First-principles data

r2SCAN+rVV10 run on polar o-phase (Pca21) ZrO2 (111) film with 5 layers of metal ions and vacuum on both sides, polarization along c, H2O adsorbed on both sides, 4 per side per 46 Å² surface cell (remark: not checked against measurements; some molecules are loosely bound and turn easily; sensitive to the arrangement of H; the k-mesh can miss a band edge) finished: ionization potential E_vac − E_VBM at the positively polarized surface = 4.60 eV, ionisation energy I of the surface with negative bound charge = 7.68 eV, electron affinity χ of the positively poled surface = 1.27 eV, depth of the conduction band minimum below the vacuum level of the negative polar face = 4.34 eV, computed energy gap (counting any surface states) = 3.33 eV
HSE06 on r2SCAN+rVV10 geometries run on substrate-free HfO2 film 2 cation layers thick, cut parallel to the (111) plane of the non-polar Pbcn crystal, indices based on a 4.9 × 5.7 × 5.2 Å unit cell, bare surfaces (remark: not checked against measurements; the k-mesh can miss a band edge) finished: average ionization potential of the two surfaces = 7.80 eV, electron affinity referenced to the mean vacuum level of the two surfaces = 2.47 eV, computed energy gap (counting any surface states) = 5.34 eV
HSE06 on r2SCAN+rVV10 geometries run on a free-standing (011) film of 8 cation layers cut from non-polar orthorhombic (Pbcn) Hf0.5Zr0.5O2, indexed on a 4.9 × 5.7 × 5.2 Å cell, Hf and Zr in alternate planes, bare (remark: not checked against measurements; the k-mesh can miss a band edge) finished: depth of the valence band maximum below the higher of the two surface vacuum levels = 8.13 eV, surface ionization potential on the side where the vacuum level lies lower = 7.85 eV, χ (face with higher E_vac) = 2.60 eV, EEA on the low-vacuum-level side of the slab = 2.31 eV, computed energy gap (counting any surface states) = 5.54 eV